Computed values

According to SevenNet-l3i5 (machine-learned potential), Cu2ZnPbO4 (P-3m1) (remark: without LO-TO splitting) has an ω_max(Γ) of 723 cm⁻¹.